Simulation summary

RPBE predicts that diffusion of the pair of substitutional W and a vacancy on Ru sites along the Σ3 (112)[1-10] symmetric tilt grain boundary in CsCl-type RuAl (remark: not checked against measurements; the defect's lowest form includes an antisite, and might come apart) has an E_seg relative to the same defect in bulk RuAl (negative = bound) of -1.26 eV.